With r2SCAN+U, we obtain for rhombohedral LuCrVO7 [R3, rhombohedral] a magnetization M of 0.00 Bohr magnetons per atom.

With DFT-PBE, we obtain for ThIrAl [Pnma] a magnetization M of 0.00 Bohr magnetons per atom.

Calculations on tetragonal manganese(II) orthogermanate (Mn2GeO4) [I-42d, tetragonal] with r2SCAN+U yield a magnetization M of 0.00 Bohr magnetons per atom.

Calculations on trigonal YCrSbO6 [P312, trigonal] with r2SCAN+U yield a magnetization M of 0.00 Bohr magnetons per atom.

Calculations on tetragonal Zr10Co10Ga10H9 [P-4, tetragonal] with DFT-r2SCAN yield a magnetization M of 0.00 Bohr magnetons per atom.

With r2SCAN+U, we obtain for tetragonal rubidium ferrite (RbFeO2) [P41212, tetragonal] a magnetization M of 0.00 Bohr magnetons per atom.

With DFT-r2SCAN, we obtain for hexagonal Mn6CuBi6 [P-62m, hexagonal] a magnetization M of 1.84 Bohr magnetons per atom.

Calculations on orthorhombic ScCoSn [Pnma, orthorhombic] with DFT-r2SCAN yield a magnetization M of 0.00 Bohr magnetons per atom.

Calculations on hexagonal Ba2NiTcO6 [P63mc, hexagonal] with DFT-r2SCAN yield a magnetization M of 0.30 Bohr magnetons per atom.

With r2SCAN+rVV10, we obtain for tetragonal RbTlCl4 [I41/a, tetragonal] a magnetization M of 0.00 Bohr magnetons per atom.

With DFT-r2SCAN, we obtain for rhombohedral Hg3TeI4 [R3c, rhombohedral] a magnetization M of 0.00 Bohr magnetons per atom.

Calculations on rhombohedral La3Ir2Au [R-3c, rhombohedral] with DFT-r2SCAN yield a magnetization M of 0.00 Bohr magnetons per atom.

With r2SCAN+U, we obtain for orthorhombic Lu2VMoO7 [Imma, orthorhombic] (remark: the magnetic order is undecided) a magnetization M of 0.27 Bohr magnetons per atom.

Calculations on tetragonal CsCoP [P4/nmm, tetragonal] with r2SCAN+rVV10 (remark: the magnetic order is undecided) yield a magnetization M of 0.12 Bohr magnetons per atom.

Calculations on rhombohedral Ba2Be2HfO6 [R-3m, rhombohedral] with DFT-r2SCAN yield a magnetization M of 0.00 Bohr magnetons per atom.

Calculations on Na2CdO2 [Pna21] with DFT-HSE06 yield a magnetization M of 0.00 Bohr magnetons per atom.

Calculations on AlB2-type hafnium diboride [P6/mmm, hexagonal] with DFT-r2SCAN yield a magnetization M of 0.00 Bohr magnetons per atom.

With r2SCAN+rVV10, we obtain for orthorhombic AgAuTe [Cmcm, orthorhombic] a magnetization M of 0.00 Bohr magnetons per atom.

Calculations on rhombohedral CoFe3O6 [R3, rhombohedral] with r2SCAN+rVV10 yield a magnetization M of 0.50 Bohr magnetons per atom.

Calculations on cubic lead titanium oxide (PbTiO3) [Fd-3m, cubic] with r2SCAN+rVV10 yield a magnetization M of 0.00 Bohr magnetons per atom.

With DFT-r2SCAN, we obtain for tetragonal Cs2AgCdCl6 [I4/mmm, tetragonal] a magnetization M of 0.00 Bohr magnetons per atom.

With DFT-r2SCAN, we obtain for monoclinic Hf3Ni2Os3B2 [P2/m, monoclinic] a magnetization M of 0.00 Bohr magnetons per atom.

With DFT-r2SCAN, we obtain for perovskite potassium trifluorozincate [Pm-3m, cubic] a magnetization M of 0.00 Bohr magnetons per atom.

Calculations on rhombohedral CoNi4Al8 [R-3m, rhombohedral] with DFT-r2SCAN yield a magnetization M of 0.00 Bohr magnetons per atom.

With DFT-r2SCAN, we obtain for orthorhombic Lu2Ni2In [Cmmm, orthorhombic] a magnetization M of 0.00 Bohr magnetons per atom.

With r2SCAN+rVV10, we obtain for tetragonal Mg4TeSe2S [I-42m, tetragonal] a magnetization M of 0.00 Bohr magnetons per atom.

Calculations on GdMoO4 [P2/c] with DFT-PBE yield a magnetization M of 1.00 Bohr magnetons per atom.

With DFT-r2SCAN, we obtain for tetragonal MgAs4 [P41212, tetragonal] a magnetization M of 0.00 Bohr magnetons per atom.

Calculations on monoclinic BeSiO3 [Cc, monoclinic] with DFT-r2SCAN yield a magnetization M of 0.00 Bohr magnetons per atom.

With DFT-r2SCAN, we obtain for hexagonal Sc3RhPt2Sn3 [P-62m, hexagonal] a magnetization M of 0.00 Bohr magnetons per atom.

With DFT-r2SCAN, we obtain for tetragonal KAl2PS6 [I4cm, tetragonal] a magnetization M of 0.00 Bohr magnetons per atom.

Calculations on orthorhombic Si2O3(SO4) [C2221, orthorhombic] with DFT-HSE06 yield a magnetization M of 0.00 Bohr magnetons per atom.